Simulation summary

At the r2SCAN level, ZnMg₃Se₄ (Pmn2₁) (temperature: 300) shows a c-axis phonon thermal conductivity κ_ph at room temperature (Boltzmann transport equation, r²SCAN meta-GGA) of 12.61 W/(m K).
At the r²SCAN+rVV10 level, Zn₂CdMgS₄ (I4̄) (temperature: 300) shows a c-axis phonon thermal conductivity κ_ph at room temperature (Boltzmann transport equation, r²SCAN meta-GGA) of 8.99 W/(m K).
At the r2SCAN level, Sc2GeTe4 (C2/m) (temperature: 300) shows a c-axis phonon thermal conductivity κ_ph at room temperature (Boltzmann transport equation, r²SCAN meta-GGA) of 0.91 W/(m K).
According to r2SCAN, SnZnCuAgTe₄ (I4̄) (temperature: 300) has a c-axis phonon thermal conductivity κ_ph at room temperature (Boltzmann transport equation, r²SCAN meta-GGA) of 3.20 W/(m K).